DFT results

silver selenide AgSe [Cmcm]
functional: r2SCAN+rVV10
absorptive part of the interband relative permittivity at 3 eV: 4.0
absorptive part of the interband relative permittivity at 5 eV: 6.4

intermetallic La₄RuIn [F-43m]
functional: r2SCAN
absorptive part of the interband relative permittivity at 0.5 eV: 104
absorptive part of the interband relative permittivity at 0.75 eV: 61
absorptive part of the interband relative permittivity at 1 eV: 46
absorptive part of the interband relative permittivity at 1.25 eV: 35
absorptive part of the interband relative permittivity at 1.5 eV: 30
absorptive part of the interband relative permittivity at 2 eV: 24

Zr4SiC2P [P-6m2]
functional: r2SCAN
absorptive part of the interband relative permittivity at 0.5 eV: 34
absorptive part of the interband relative permittivity at 0.75 eV: 27
absorptive part of the interband relative permittivity at 1 eV: 27
absorptive part of the interband relative permittivity at 1.25 eV: 24
absorptive part of the interband relative permittivity at 1.5 eV: 27
absorptive part of the interband relative permittivity at 2 eV: 17

calcium scandium selenide CaSc₆Se₈ [Fm-3m]
functional: r2SCAN
absorptive part of the interband relative permittivity at 0.5 eV: 2.5
absorptive part of the interband relative permittivity at 0.75 eV: 3.9
absorptive part of the interband relative permittivity at 1 eV: 5.8
absorptive part of the interband relative permittivity at 1.25 eV: 2.9
absorptive part of the interband relative permittivity at 1.5 eV: 1.8
absorptive part of the interband relative permittivity at 2 eV: 0.58

ordered Tl₂Te₀.₅Se₂.₅ [I4/m]
functional: r2SCAN+rVV10
absorptive part of the interband relative permittivity at 3 eV: 10
absorptive part of the interband relative permittivity at 5 eV: 5.9

intermetallic LaAgGa₃ [I-4m2]
functional: r2SCAN
absorptive part of the interband relative permittivity at 0.5 eV: 21
absorptive part of the interband relative permittivity at 0.75 eV: 32
absorptive part of the interband relative permittivity at 1 eV: 37
absorptive part of the interband relative permittivity at 1.25 eV: 32
absorptive part of the interband relative permittivity at 1.5 eV: 24
absorptive part of the interband relative permittivity at 2 eV: 25

intermetallic Mg₂ZrZn₃ [P4/mmm]
functional: r2SCAN
absorptive part of the interband relative permittivity at 3 eV: 18
absorptive part of the interband relative permittivity at 5 eV: 3.4

intermetallic SrPtGa₆ [P4/mmm]
functional: r2SCAN
absorptive part of the interband relative permittivity at 0.5 eV: 65
absorptive part of the interband relative permittivity at 0.75 eV: 50
absorptive part of the interband relative permittivity at 1 eV: 37
absorptive part of the interband relative permittivity at 1.25 eV: 26
absorptive part of the interband relative permittivity at 1.5 eV: 19
absorptive part of the interband relative permittivity at 2 eV: 18

intermetallic Ti₂CoNi [P4/mmm]
functional: r2SCAN
absorptive part of the interband relative permittivity at 0.5 eV: 89
absorptive part of the interband relative permittivity at 0.75 eV: 41
absorptive part of the interband relative permittivity at 1 eV: 20
absorptive part of the interband relative permittivity at 1.25 eV: 15
absorptive part of the interband relative permittivity at 1.5 eV: 14
absorptive part of the interband relative permittivity at 2 eV: 12

Sr₄Ge₅Si₂ [P2/m]
functional: r2SCAN
absorptive part of the interband relative permittivity at 3 eV: 10
absorptive part of the interband relative permittivity at 5 eV: 6.7

titanium molybdenum nitride Ti₇MoN₈ [Fm-3m]
functional: r2SCAN
absorptive part of the interband relative permittivity at 3 eV: 3.0
absorptive part of the interband relative permittivity at 5 eV: 5.7

intermetallic La₅Ru₂Au [I4/mcm]
functional: r2SCAN
absorptive part of the interband relative permittivity at 3 eV: 14
absorptive part of the interband relative permittivity at 5 eV: 7.4

PtCd2Ga [P63/mmc]
functional: r2SCAN
absorptive part of the interband relative permittivity at 0.5 eV: 16
absorptive part of the interband relative permittivity at 0.75 eV: 18
absorptive part of the interband relative permittivity at 1 eV: 8.8
absorptive part of the interband relative permittivity at 1.25 eV: 5.9
absorptive part of the interband relative permittivity at 1.5 eV: 12
absorptive part of the interband relative permittivity at 2 eV: 24

intermetallic Sc₄ZrPt₅ [P4/mmm]
functional: r2SCAN
absorptive part of the interband relative permittivity at 3 eV: 2.6
absorptive part of the interband relative permittivity at 5 eV: 19

intermetallic ScRhIrGa [F-43m]
functional: r2SCAN
absorptive part of the interband relative permittivity at 3 eV: 11
absorptive part of the interband relative permittivity at 5 eV: 16

La3Zn2In [P4/mmm]
functional: r2SCAN
absorptive part of the interband relative permittivity at 3 eV: 9.3
absorptive part of the interband relative permittivity at 5 eV: 6.4

intermetallic Sr₂Ni₂Cu [R-3m]
functional: r2SCAN+rVV10
absorptive part of the interband relative permittivity at 0.5 eV: 70
absorptive part of the interband relative permittivity at 0.75 eV: 32
absorptive part of the interband relative permittivity at 1 eV: 21
absorptive part of the interband relative permittivity at 1.25 eV: 14
absorptive part of the interband relative permittivity at 1.5 eV: 9.2
absorptive part of the interband relative permittivity at 2 eV: 8.7

intermetallic ScNi₆Cu₆ [Immm]
functional: r2SCAN
absorptive part of the interband relative permittivity at 3 eV: 13
absorptive part of the interband relative permittivity at 5 eV: 6.7

NiPd2Zn3 [P-3m1]
functional: r2SCAN
absorptive part of the interband relative permittivity at 0.5 eV: 41
absorptive part of the interband relative permittivity at 0.75 eV: 25
absorptive part of the interband relative permittivity at 1 eV: 15
absorptive part of the interband relative permittivity at 1.25 eV: 13
absorptive part of the interband relative permittivity at 1.5 eV: 13
absorptive part of the interband relative permittivity at 2 eV: 13

Ca2Pd6P [R-3m]
functional: r2SCAN
absorptive part of the interband relative permittivity at 3 eV: 12
absorptive part of the interband relative permittivity at 5 eV: 5.3

intermetallic NbCo₄Ag [F-43m]
functional: r2SCAN
absorptive part of the interband relative permittivity at 0.5 eV: 94
absorptive part of the interband relative permittivity at 0.75 eV: 51
absorptive part of the interband relative permittivity at 1 eV: 45
absorptive part of the interband relative permittivity at 1.25 eV: 44
absorptive part of the interband relative permittivity at 1.5 eV: 35
absorptive part of the interband relative permittivity at 2 eV: 25

neodymium palladium arsenide NdPdAs [P6₃/mmc]
functional: r2SCAN
absorptive part of the interband relative permittivity at 3 eV: 9.6
absorptive part of the interband relative permittivity at 5 eV: 8.4

vanadium tungsten silicide VWSi₄ [C2/m]
functional: r2SCAN
absorptive part of the interband relative permittivity at 0.5 eV: 23
absorptive part of the interband relative permittivity at 0.75 eV: 16
absorptive part of the interband relative permittivity at 1 eV: 12
absorptive part of the interband relative permittivity at 1.25 eV: 10
absorptive part of the interband relative permittivity at 1.5 eV: 8.5
absorptive part of the interband relative permittivity at 2 eV: 8.4

Nb6O13 [C2/m]
functional: r2SCAN
absorptive part of the interband relative permittivity at 3 eV: 1.6
absorptive part of the interband relative permittivity at 5 eV: 4.2